Within PBE0-D3(BJ)//ωB97X-D3(BJ), the gas-phase ion-pair formation e⁻ + LaCl2I → LaCl2⁺ + I⁻ + e⁻ (remark: not checked against measurements) is found to have a 0 K thermochemical limit for the reaction of 6.81 eV. Within PBE0-D3(BJ)//ωB97X-D3(BJ), the gas-phase dissociative ionization e⁻ + Hf(OMe)4(AsH3) → Hf(OMe)3(AsH3)⁺ + OCH3 + 2 e⁻ (remark: not checked against measurements) is found to have a 0 K thermochemical limit for the reaction of 9.38 eV. the gas-phase dissociative electron attachment e⁻ + W(NtBu)2(NMe2)2 → W(NtBu)(NMe2)2⁻ + NtBu was studied in PBE0-D3(BJ)//ωB97X-D3(BJ) (remark: not checked against measurements), where its 0 K thermochemical limit for the reaction equals 5.16 eV. Within r2SCAN-D4//ωB97X-D3(BJ), the gas-phase electron–CoF<sub>2</sub>Cl collision process yielding the CoFCl⁺ fragment ion, a neutral F atom and 2 free electrons (remark: not checked against measurements) is found to have a 0 K thermochemical limit for the reaction of 13.77 eV. Within CCSD(T)//ωB97X-D3(BJ), the gas-phase dissociative ionization e⁻ + TaMe2 → TaMe + CH3⁺ + 2 e⁻ (remark: not checked against measurements; spin-contaminated) is found to have a 0 K thermochemical limit for the reaction of 12.77 eV. the gas-phase ion-pair dissociation e⁻ + TiF<sub>3</sub>Cl → TiF<sub>2</sub>Cl⁺ + F⁻ + e⁻ was studied in B2GP-PLYP-D3(BJ)//ωB97X-D3(BJ) (remark: not checked against measurements), where its 0 K thermochemical limit for the reaction equals 11.44 eV. Within B2GP-PLYP-D3(BJ)//ωB97X-D3(BJ), the gas-phase electron–SiFCl<sub>3</sub> collision process yielding the SiCl<sub>3</sub>⁺ fragment ion, a neutral F atom and 2 free electrons (remark: not checked against measurements) is found to have a 0 K thermochemical limit for the reaction of 14.37 eV. the gas-phase dissociative electron attachment e⁻ + Me2S → SMe⁻ + CH3 (parent molecule: dimethyl sulfide) was studied in PBE0-D3(BJ)//ωB97X-D3(BJ) (remark: not checked against measurements), where its 0 K thermochemical limit for the reaction equals 1.35 eV. Within CCSD(T)//ωB97X-D3(BJ), the SiH<sub>2</sub>(CF<sub>3</sub>) + H⁺ + 2e⁻ channel in the electron ionization of gas-phase SiH<sub>3</sub>(CF<sub>3</sub>) (remark: not checked against measurements) is found to have a 0 K thermochemical limit for the reaction of 17.56 eV. the gas-phase ion-pair formation e⁻ + Ti(allyl)Cl3 → Ti(allyl)Cl2⁺ + Cl⁻ + e⁻ was studied in r2SCAN-D4//ωB97X-D3(BJ) (remark: not checked against measurements), where its 0 K thermochemical limit for the reaction equals 7.60 eV. Within ωB97M-V//ωB97X-D3(BJ), the gas-phase ion-pair formation e⁻ + PhCOOH → C7H5O2⁺ (SMILES [O]C(=O)c1ccccc1) (rearranged) + H⁻ + e⁻ (parent molecule: benzoic acid) (remark: not checked against measurements) is found to have a 0 K thermochemical limit for the reaction of 11.23 eV. Within r2SCAN-D4//ωB97X-D3(BJ), dissociative electron attachment to gas-phase SnF(NH<sub>2</sub>) yielding F⁻ and Sn(NH<sub>2</sub>) (remark: not checked against measurements) is found to have a 0 K thermochemical limit for the reaction of 1.96 eV. the gas-phase dissociative electron attachment e⁻ + GeH3(iBu) → GeH2(iBu) + H⁻ was studied in PBE0-D3(BJ)//ωB97X-D3(BJ) (remark: not checked against measurements), where its 0 K thermochemical limit for the reaction equals 2.85 eV. Within r2SCAN-D4//ωB97X-D3(BJ), the gas-phase dissociative electron attachment e⁻ + Zr(OMe)4(NH3) → Zr(OMe)3(NH3) + OCH3⁻ (remark: not checked against measurements) is found to have a 0 K thermochemical limit for the reaction of 3.20 eV. the gas-phase dissociative ionization e⁻ + Sn(CH2Ph)Cl3 → SnCl3 + CH2Ph⁺ + 2 e⁻ was studied in PBE0-D3(BJ)//ωB97X-D3(BJ) (remark: not checked against measurements), where its 0 K thermochemical limit for the reaction equals 9.57 eV. the gas-phase dissociative electron attachment e⁻ + BF(OH2) → B(OH2) + F⁻ was studied in ωB97M-V//ωB97X-D3(BJ) (remark: not checked against measurements; the neutral has a lower form), where its 0 K thermochemical limit for the reaction equals 4.37 eV. the gas-phase dipolar dissociation e⁻ + RuI(CO) → RuI⁻ + CO⁺ + e⁻ was studied in PBE0-D3(BJ)//ωB97X-D3(BJ) (remark: not checked against measurements; a ground state's spin is unsure), where its 0 K thermochemical limit for the reaction equals 14.47 eV. the gas-phase dissociative ionization e⁻ + BBr3(CO) → BBr2(CO) + Br⁺ + 2 e⁻ was studied in r2SCAN-D4//ωB97X-D3(BJ) (remark: not checked against measurements), where its 0 K thermochemical limit for the reaction equals 14.41 eV. Within ωB97M-V//ωB97X-D3(BJ), the ionizing electron–molecule collision e + La(NH<sub>2</sub>) → NH<sub>2</sub> + La⁺ + 2e in the gas phase (remark: not checked against measurements; an atom's spin-orbit lowering may be too small) is found to have a 0 K thermochemical limit for the reaction of 9.57 eV. Within B2GP-PLYP-D3(BJ)//ωB97X-D3(BJ), gas-phase dissociative electron capture by [GaBr<sub>3</sub>(py)] producing Br⁻ and neutral [GaBr<sub>2</sub>(py)] (py: pyridine) (remark: not checked against measurements) is found to have a 0 K thermochemical limit for the reaction of 0.65 eV. the gas-phase ion-pair formation e⁻ + PtMe3 → PtMe2⁺ + CH3⁻ + e⁻ was studied in ωB97M-V//ωB97X-D3(BJ) (remark: not checked against measurements), where its 0 K thermochemical limit for the reaction equals 9.54 eV. the gas-phase dissociative ionization e⁻ + c-C2H4O → C2H3O⁺ (SMILES [CH]1CO1) + H + 2 e⁻ (parent molecule: ethylene oxide) was studied in PBE0-D3(BJ)//ωB97X-D3(BJ), where its 0 K thermochemical limit for the reaction equals 11.97 eV. Within CCSD(T)//ωB97X-D3(BJ), the gas-phase dissociative ionization e⁻ + Se(OH)(OMe) → Se(OH)⁺ + OCH3 + 2 e⁻ (remark: not checked against measurements) is found to have a 0 K thermochemical limit for the reaction of 11.64 eV. Within PBE0-D3(BJ)//ωB97X-D3(BJ), the gas-phase electron–InHF collision process yielding the InH⁺ fragment ion, a neutral F atom and 2 free electrons (remark: not checked against measurements) is found to have a 0 K thermochemical limit for the reaction of 11.48 eV.